Computed values

With DFT-r2SCAN, we obtain for a neutral V_Al center (next to 3 As and 1 Sb) in Al3AsSb2 (No. 186) (48-atom simulation cell) (remark: doubtful: the moment doesn't fit the electron count, so bands are partly filled on this k-mesh) a net spin magnetization integrated over the cell of 1.533 Bohr magnetons and a highest spin moment of any atom of 0.272 Bohr magnetons.

Calculations on In substituting for Si in Cd4SiSe6 (Cc) (1 in 4) with DFT (LDA) (remark: doubtful) yield a net spin magnetization integrated over the cell of 0.249 Bohr magnetons and a highest spin moment of any atom of 0.102 Bohr magnetons.

Calculations on a Cd_Al center in BeAl2SiN4 (No. 121) (1-in-16 replacement) with DFT-PBEsol yield a net spin magnetization integrated over the cell of 1 Bohr magnetons and a highest spin moment of any atom of 0.115 Bohr magnetons.

With DFT-r2SCAN, we obtain for a Se_I center in Li3ClI2 (No. 44) (1-in-10 replacement) a net spin magnetization integrated over the cell of 1 Bohr magnetons and a highest spin moment of any atom of 0.539 Bohr magnetons.

With DFT-r2SCAN, we obtain for a neutral Fr vacancy in Fr2TaSCl5 (I4mm) (36-atom cell) a net spin magnetization integrated over the cell of 1 Bohr magnetons and a highest spin moment of any atom of 0.146 Bohr magnetons.

With SOGGA, we obtain for a neutral V_Ni center (site 1 of 3) in Ba6Ni5O15 (No. 155) (26-atom simulation cell) a net spin magnetization integrated over the cell of 1.999 Bohr magnetons and a highest spin moment of any atom of 0.213 Bohr magnetons.

With DFT-HSE06, we obtain for a Bi_Te center (site 4 of 4) in Cd5HgS2Te4 (No. 156) (1-in-12 replacement) (remark: doubtful: a missing or small moment may come from starting with too little spin, or none) a net spin magnetization integrated over the cell of 0.000 Bohr magnetons and a highest spin moment of any atom of 0.000 Bohr magnetons.

With rVV10, we obtain for a P_S center (site 3 of 4) in WSnS4 (No. 164) (1-in-24 replacement) (remark: doubtful) a net spin magnetization integrated over the cell of 0.360 Bohr magnetons and a highest spin moment of any atom of 0.088 Bohr magnetons.

With DFT-PBEsol, we obtain for a neutral V_Cd center in Li2CdGeS4 (No. 31) (32-atom simulation cell) a net spin magnetization integrated over the cell of 2 Bohr magnetons and a highest spin moment of any atom of 0.481 Bohr magnetons.

With TASK, we obtain for Br substituting for O in rutile TiO2 (P42/mnm) (12.5% Br) a net spin magnetization integrated over the cell of 1 Bohr magnetons and a highest spin moment of any atom of 0.477 Bohr magnetons.

Calculations on a Ga_Si center in johannsenite (CaMnSi2O6) (1-in-8 replacement) with r2SCAN+rVV10 (remark: not the ground state) yield a net spin magnetization integrated over the cell of 19 Bohr magnetons and a highest spin moment of any atom of 4.326 Bohr magnetons.

With DFT (LDA), we obtain for a neutral As vacancy (site 1 of 2) in Ga3NPAs (P3m1) (36-atom cell) (remark: doubtful) a net spin magnetization integrated over the cell of 0.963 Bohr magnetons.